We ran ωB97M-V//ωB97X-D3(BJ) on the gas-phase dissociative electron attachment e⁻ + SnCl3(OCH2CF3) → SnCl3 + OCH2CF3⁻ (remark: not checked against measurements) and found that its thermochemical threshold at 0 K is 0.69 eV.

We ran ωB97M-V/SMD//B3LYP-D4 on the reaction of HF with Si(GeH₃)₃(OSiH₃) in water to give SiF(GeH₃)₂(OSiH₃) and GeH₄ (1 M undissociated species in pure water, implicit solvent only) (remark: checked against only a few measurements; the continuum hydrates HF too weakly) and found that its free energy of reaction ΔGr (T = 25 °C) is -119.1 kJ mol⁻¹ and its electronic reaction energy ΔE is -108.9 kJ mol⁻¹.

When CN* dissociation to C* and N* on the Ru(0001) surface in the presence of preadsorbed nitrogen (5.9 atoms/nm²) (periodic surface cell of 1.02 square nanometres) is calculated with RPBE//rev-vdW-DF2, the activation barrier relative to the adsorbed reactant is 2.36 eV, the reverse barrier referenced to the products adsorbed separately is 1.75 eV and the change in apparent activation energy relative to the clean surface, both measured from the gas phase is 1.61 eV.

When the splitting of a free CoHCl molecule into neutral CoCl and H fragments is calculated with CCSD(T)//ωB97X-D3(BJ) (remark: not checked against measurements; spin-contaminated), the bond dissociation energy at 0 K is 2.86 eV.

When an N atom (bonded to 3 Si at 1.74 to 1.76 Å; 5.9 Å from the defect's centre; 0.8 Å into the amorphous Si3N4 from the interface) at a Si vacancy with added 2 H (charge 0; 4.3 Å into the Si from the interface) in a stack of Si₃N₄-on-silicon system with (001) substrate orientation is calculated with PBEsol ΔSCF on HSE06 geometries (remark: atoms' shifts narrowly missed their lab check; one small model of the interface), the defect-induced shift in the N 1s binding energy of the same atom is -0.02 eV, the N 1s ΔBE, initial-state part (with defect minus without, same atom) is -0.01 eV and the core-hole screening contribution to the N 1s shift with respect to the same atom in the absence of the defect is -0.01 eV.

When the gas-phase reaction AlMe3 + H2S → AlMe2(SH) + CH4 is calculated with ωB97M-V//PBE0-D3(BJ) (remark: not checked against measurements; the barrier from the reactants' complex may be much higher), the HTS − ΣH(separated reactants) at 298 K, one step is 22.0 kJ mol⁻¹, the ΔG^‡ at 298 K, 1 bar for one step, referenced to isolated reactants is 67 kJ mol⁻¹, the ΔG^‡ at 500 K, 1 bar for one step, referenced to isolated reactants is 97 kJ mol⁻¹ and the ΔG^‡ at 700 K, 1 bar for one step, referenced to isolated reactants is 126 kJ mol⁻¹.

We ran DFT-r2SCAN on the (N(O) + N(O)) complex in hafnium orthosilicate (HfSiO₄) (I4₁/amd, no. 141) (net charge 0 e) (remark: such values missed their lab check) and found that its O 1s binding energy shift relative to defect-free bulk in the initial-state approximation (single atom 5.5 Å from the defect centre) is 0.27 eV.

We ran r²SCAN+rVV10 on one CO2 molecule in a-SiCN:H with 21 at.% H (modeled as Si₄₆N₃₂C₂₆H₂₈) (transition state at the bottleneck of one simulation cell, in a ring of 10 Si, 6 C and 4 N atoms, centered 1.66 Å from the nearest atom of the unperturbed glass, shortest contact O–H 2.18 Å) (remark: the glass is a bond-switching model; for the intact gas, which may also react with the glass) and found that its highest harmonic normal-mode frequency of the gas species with the glass network fixed is 2410 1/cm, its 2nd highest harmonic frequency from the guest-only partial Hessian is 1350 1/cm, its 3rd highest harmonic eigenfrequency of the guest with the glass immobilised is 620 1/cm, its 4th highest harmonic frequency of the guest (host atoms fixed) is 610 1/cm, its 5th highest harmonic frequency of the guest (host atoms fixed) is 260 1/cm and its 6th highest harmonic frequency of the guest (host atoms fixed) is 140 1/cm.

We ran DD-PBE0 on the Cl_O defect in a-In-Ga-Zn-O with a cation ratio of In:Ga:Zn = 2:1:1 (Fermi energy at the conduction band edge, ½Cl₂ and ½O₂ reference states, O site formerly bound to Ga (1.84 Å), Zn (1.86 Å), In (2.14 Å)) (remark: a learned potential made the glass; not checked against measurements; one site in one model; includes a lasting rearrangement of the glass) and found that its energy of formation for charge state +1 is 1.40 eV.

When an In atom (bonded to 5 O; 2.60 Å from the defect) at interstitial H (charge -1; as a hydroxyl; nearest metals In at 2.6 Å, In at 2.7 Å, In at 3.0 Å, In at 3.2 Å and In at 3.2 Å) in amorphous In2O3 is calculated with DFT-r2SCAN (remark: such values missed their lab check, which had only other elements; a learned potential made the glass; it may ionize in a larger cell; metals trap two of the electrons, and in HSE06 such forms are almost never as stable as charge +1; includes a lasting rearrangement of the glass), the ¹¹⁵In quadrupolar coupling constant C_Q is 255 MHz and the quadrupolar asymmetry parameter ηQ is 0.50.

When an N atom (bonded to 3 Si at 1.73 to 1.79 Å; 5.7 Å into the amorphous Si3N4 from the interface at the metal face (0001) of Al0.25Ga0.75N) in a stack of Al₀.₂₅Ga₀.₇₅N/Si₃N₄ heterostructure formed on the polar surfaces of Al₀.₂₅Ga₀.₇₅N is calculated with r²SCAN ΔSCF on HSE06 geometries (remark: atoms' shifts narrowly missed their lab check; one small model of the interface; includes this model's interface dipole), the N 1s binding energy shift relative to the average inside the Al₀.₂₅Ga₀.₇₅N layer is 0.39 eV.

We ran RPBE on rescaled r²SCAN geometries on decohesion at a (111) layer of tungsten atoms substituting for copper in copper (Cu) (Fm3̄m, no. 225) (tungsten sheet concentration 4.52/nm², equivalent to 1 in every 4 primitive planar cells, neutral supercell, split at an interlayer distance of 2.06 Å) (remark: not checked against measurements) and found that its rigid ΔW_sep per W atom (doped minus pure crystal) is 0.53 eV, its ideal cleavage strength (rigid separation, estimated at the opening where the r2SCAN stress peaks) is 20.3 GPa and its relative change in maximum cleavage stress with respect to the pristine crystal, estimated at the separation where the r²SCAN traction peaks is 17.1 %.

We ran DFT (LDA) on polar orthorhombic (Pca21) Hf₀.₅Zr₀.₅O₂ (coherent with the (001) plane of the polar phase at -3% biaxial strain, in its own most stable orientation, one SQS supercell (Hf₁₆Zr₁₆O₆₄)) (remark: not checked against measurements) and found that its short lattice constant of the pseudocubic cell is 4.847 angstrom, its intermediate pseudo-cubic cell parameter is 5.042 angstrom and its largest pseudocubic lattice parameter is 5.255 angstrom.

We ran ωB97M-V/SMD//B3LYP-D4 with 12 explicit outer waters on the monocation [Ca(C₂H₄NO₂)(H₂O)₅]⁺ in water solution (pentagonal bipyramidal, singlet, ligand bound by 2 carboxyl O; ligand, in any protonation state: glycinate) and found that its total IAO charge on the outer water molecules is 0.16 e.

We ran ωB97M-V//ωB97X-D3(BJ) on the gas-phase dissociation Al(O2CH)3⁺ (rearranged) → Al(O2CH)2 + O2CH⁺ (rearranged) (remark: not checked against measurements) and found that its D(0 K) is 3.25 eV.

When an H atom (neighbours Ga at 1.86 Å (which has 4 O), In at 2.29 Å (5 O); nearest O at 2.54 and 2.61 Å) at an O vacancy holding one H (charge +1; as H on metal; the missing O was bonded to 3 In and 1 Ga; nearest metals Ga at 2.0 Å, In at 2.3 Å, In at 2.4 Å, In at 2.5 Å and In at 2.9 Å) in amorphous oxide with a metal composition of In:Ga:Zn = 3:1:1 is calculated with HSE06 on r²SCAN geometries (remark: such values missed their lab check, which had only other elements; a learned potential made the glass), the ²H QCC (C_Q) is 0.017 MHz and the quadrupolar asymmetry parameter ηQ is 0.32.

When the reaction Hf(HN(CH3)2)(N(CH3)2)(NH)* → Hf(N(CH3)2)(NH)* + HN(CH3)2* on Hf/N-terminated HfN(100) is calculated with harmonic transition-state theory on rev-vdW-DF2 (remark: this method missed its lab check on barriers; the program warned about an electronic state), the log10 of the forward rate coefficient in s⁻¹ at 200 °C is 5.2, the log10 of the forward rate coefficient in s⁻¹ at 300 °C is 6.7, the log10 of the forward rate coefficient in s⁻¹ at 400 °C is 7.7 and the log10 of the reverse rate constant in s⁻¹ at 300 °C, per site at unit coverages is 6.1.

We ran PBEsol on HSE06 geometries on the (Mg(Si) + Hᵢ) complex in 4H-carborundum (4H polytype, charge 0, spin 1/2, on the quasi-cubic site of Si, about C1 symmetry, nucleus: C with 3 Si at 1.85 to 1.87 Å and 1 Mg at 2.07 Å, with the most spin) and found that its isotropic ¹³C hyperfine coupling constant is 24.6 MHz, its dipolar ¹³C hyperfine coupling constant T (A∥ = a_iso + 2T) is 29.9 MHz and its atomic spin population (Voronoi partitioning) is 0.312 electrons.

We ran DFT-HSE06 on the point defect Fe(Ga) in indium gallium zinc oxide (InGaZnO₄) (P2/m, no. 10) (no cation disorder, lowest-energy defect geometry at each charge) (remark: the supercell may bias an open shell's anisotropy; not checked against measurements) and found that its ε(+1/0) − E_VBM at ΔV/V = -1.5% (hydrostatic) is 0.656 eV, its ε(+1/0) − E_VBM at ΔV/V = +1.5% (hydrostatic) is 0.627 eV, its Fermi level above EV at which the stable charge state changes between +1 and 0, with -2% biaxial strain in the (001) plane is 0.664 eV, its Fermi level above EV at which the stable charge state changes between +1 and 0, with +2% biaxial strain in the (001) plane is 0.640 eV, its CTL (+1/0) referenced to the valence band edge at -1% strain, uniaxial loading along [100] is 0.624 eV and its CTL (+1/0) referenced to the valence band edge at +1% strain, uniaxial loading along [100] is 0.659 eV.

We ran r²SCAN-D4//ωB97X-D3(BJ) on the electron-induced heterolytic cleavage LaCl₃(AsH₃) → LaCl₂(AsH₃)⁺ + Cl⁻ in the gas phase (remark: not checked against measurements) and found that its thermochemical threshold at 0 K is 7.19 eV.

When Ga-N bond breaking by H₃PO₄(aq) in GaN modeled as a Ga(OH)₂(H₂O)-NHGa(OH)₂(H₂O) cluster (extra explicit waters: 3, etchant: 1 M, path: new group binds to the metal first) is calculated with r²SCAN-D4/SMD//B3LYP-D4 (remark: this method missed its lab check; the change with temperature is unreliable; the metal has fewer neighbors than in many solids, so may react far more easily than its film; the metal may hold too few waters; ωB97M-V's barriers on metals are below measured ones; forms with a further bridge, which can be much lower, were left out), the log₁₀(k_TST/s⁻¹) per bond (80 °C, [etchant] = 1 M) is 2.8 and the log₁₀(k_TST/s⁻¹) per bond (160 °C, [etchant] = 1 M) is 4.8.

When the 11 O atoms (those within 4 Å of the defect) at an O vacancy (charge 0; the missing O was bonded to 3 In and 1 Zn; nearest metals Zn at 1.5 Å, In at 2.0 Å, In at 2.4 Å, In at 2.7 Å and In at 3.4 Å) in amorphous oxide with a metal composition of In:Ga:Zn = 3:1:2 is calculated with DFT-r2SCAN (remark: not checked against measurements; a learned potential made the glass; includes a lasting rearrangement of the glass), the average initial-state O 1s core-level binding energy shift relative to the same atoms in the defect-free structure is 0.06 eV.

When the (Sn(Si) + Liᵢ) complex in α-quartz silicon dioxide (P3₂21, no. 154) (net charge +1 e) is calculated with DFT-r2SCAN, the average Bader charge of 2 O atoms 1.4 Å from the defect center is -1.46 e, the average Bader charge of 2 Si atoms 2.8 Å from the defect center is 3.22 e, the average Bader charge of 2 O atoms 2.9 Å from the defect center is -1.40 e, the average Bader charge of 2 O atoms 3.2 Å from the defect center is -1.63 e, the average Bader charge of 2 O atoms 3.6 Å from the defect center is -1.62 e and the average Bader charge of 2 Si atoms 3.8 Å from the defect center is 3.22 e.

When the point defect Ru(W) in tungsten monocarbide (WC) (P6̄m2, no. 187) is calculated with optB86b-vdW on r²SCAN geometries (remark: not checked against measurements), the E_sol(Ru), μ_Ru = E_bulk(Ru), μ_W = E_bulk(W) is 1.22 eV.